Calculated properties

PBE0-D3(BJ)//ωB97X-D3(BJ) run on the reactant complex of the gas-phase insertion PtCl2(CO)2 + SiF2 → Pt(SiClF2)Cl(CO)2, singlet (remark: not checked against measurements) finished: ΔH_298 with respect to the isolated reactants = -30.4 kJ mol⁻¹
r2SCAN-D4//ωB97X-D3(BJ) run on product complex of the gas-phase protolysis NiCp2 + HI → NiCpI + CpH, triplet electronic state (remark: not checked against measurements) finished: ΔH_298 with respect to the isolated reactants = -41.2 kJ mol⁻¹